## C6H6IN [P21/m]
PET-OMat-S+D3(BJ) (machine-learned potential) results
volume: 11.8 Å³/atom